Computed values

W2MoSi6 (space group C222, orthorhombic), (001) surface, 19.8 Å thick | r2SCAN+rVV10 | calculated energy band gap: 0.00 eV
Al5InN2P4 (space group Pm) | DFT (r2SCAN) | mixing energy relative to In3NP2 and Al3NP2 in the Pm structure: 15.81 meV per atom
LuYTa2O8 (space group C2, monoclinic), N_O defect (site 1 of 4), 6.25% N doping | DFT (r2SCAN) | a-axis length: 6.950 Å | b: 10.93 Å | unit-cell edge length c: 5.027 Å | average nearest-neighbor distance at the doped site: 1.993 Å | volume change per atom: 0.732 %
Si3C (space group P3m1) | DFT (PBEsol) | a-axis length: 3.368 Å | unit-cell edge length c: 5.903 Å
PtPdGeSi (space group Pmn21, orthorhombic), (100) surface, 3.6 Å thick | PET-MAD-S 1.6 (machine-learned potential) | γ_surf: 1.02 J/m²
BaSi2 (space group P6/mmm, hexagonal), (11-20) surface, 8.2 Å thick | PW91 | E_vac − EF: 3.17 eV
ordered Hg0.5Zn0.5Se (space group R3m, rhombohedral), (11-20) surface, 8.3 Å thick | DFT (PBEsol) | IP: 5.55 eV
FeNiB2 (space group Pmn21, orthorhombic), (010) surface, 5.1 Å thick | SevenNet-0 (machine-learned potential) | γ_surf: 1.65 J/m²
NiAl (space group P213), (001) surface, 4.6 Å film | PET-OMat-S (machine-learned potential) | γ_surf: 1.79 J/m²
CdSe (space group Cmc21), neutral Se vacancy, under -0.8% of biaxial strain in the (11-20) plane, 32-atom cell, Cd-rich | DFT (PBEsol) | defect formation energy: 1.48 eV
NbW4 (space group I4/mmm, tetragonal) | DFT (r2SCAN) | electronic density of states near the Fermi level (within about 0.4 eV): 0.380 states/eV per atom
BiTeCl (space group P63mc, hexagonal), 2D form, number of layers: 4 | SevenNet-0+D3(BJ) (machine-learned potential) | cleavage energy: 0.26 J/m²
rock-salt GaN (space group Fm-3m), (001) surface, 6.3 Å film | DFT (PBEsol) | calculated energy band gap: 0.00 eV; vs observed: bulk GaN (2H, P63mc): band gap = 3.39 eV (direct)
Hf4Zr4SiCN6 (space group P2/m) | DFT (r2SCAN) (remark: doubtful: it includes the strain energy of another functional's geometry) | mixing energy relative to Hf2Zr2CN3 and Hf2Zr2SiN3 in the R-3m structure: 107.4 meV per atom
ZrMoN2 (space group P-6m2, hexagonal), (11-20) surface, 5.9 Å thick | DFT (PBEsol) | average nearest-neighbor distance: 2.078 Å | extent of the slab's atomic coordinates along the surface normal: 4.589 Å | minimum distance between any two atoms: 1.988 Å
CsCl-type AlFe, (110) surface, 10.1 Å thick | DFT (PBE) | net magnetic moment μ: 0.62 μB/atom
MoSeTe (space group P-3m1, trigonal), 2D form, number of layers: 4 | DFT-LDA | electron effective mass: 0.59 m_e
BaCaNb2O6 (space group P4mm) | DFT (PBE) | a-axis length: 5.791 Å | unit-cell edge length c: 4.075 Å | mass density: 5.580 g/cm³ | average nearest-neighbor distance: 2.167 Å | average distance between Ba and its 12 nearest neighbours: 2.908 Å
ordered GeTe0.25S0.75 (space group R3m, rhombohedral) | DFT (PBE) | ΔEf: -0.17 eV/atom
CsAuBr3 perovskite (space group I4/mmm), (100) surface, 11.9 Å film | revTPSS | electron affinity: 5.23 eV
WTiSe2Te2 (space group P3m1, trigonal), W_Ti^0 defect, periodic cell with 24 atoms | rev-vdW-DF2 (remark: doubtful: the average over energy may be far from the value at the Fermi level itself, and can even change the other way) | electronic density of states near the Fermi level (within about 0.4 eV): 0.459 states/eV per atom
InGaAlAs3, film, in (11-20) orientation,, slab thickness of about 8 Å, indexed in the ordered cell, As atoms nearest the surface replaced with N | HSE06@PBE | calculated smallest direct gap: 1.551 eV
ordered Zr0.5Ti0.5N (space group Cmmm, orthorhombic), Sn_Ti defect (site 2 of 2), 25% Sn doping | WC | electronic density of states near the Fermi level (within about 0.4 eV): 0.334 states/eV per atom
alpha-quartz GeO2, (0001) surface, 11.4 Å thick | HSE06@PBE | calculated smallest direct gap: 5.440 eV; vs observed: bulk GeO2 (hexagonal, quartz type, P3121): band gap = 6.6 eV